Calculated properties

Sr5CaTe6 (space group C2/m), electron carriers by r²SCAN + spin-orbit coupling => Seebeck coefficient S at room temperature and doping concentration 1e+18 cm⁻³ -482 μV K⁻¹, Seebeck coefficient S at room temperature and doping concentration 1e+19 cm⁻³ -287 μV K⁻¹, Seebeck coefficient S at room temperature and doping concentration 1e+20 cm⁻³ -116 μV K⁻¹, Seebeck coefficient S at room temperature and doping concentration 1e+21 cm⁻³ -25 μV K⁻¹